Within DFT (r2SCAN), S occupying Si sites at the coincidence-lattice interface of tetragonal WSi2(110) against N-terminated TiN(111) (site of lowest segregation energy, one solute atom per 0.71 nm², near-coincidence match of 4:9 surface cells, in-plane rotation 0.2°, misfit accommodated by straining TiN 1.2% and 0.4%) (remark: an idealized interface, with no sites tried inside the TiN) is found to have a shortest S-W distance from the solute of 2.54 Å, a shortest S-Si distance from the solute of 2.60 Å, a Bader charge of the S solute of -0.83 e and a Voronoi volume of the S solute of 16.5 Å³.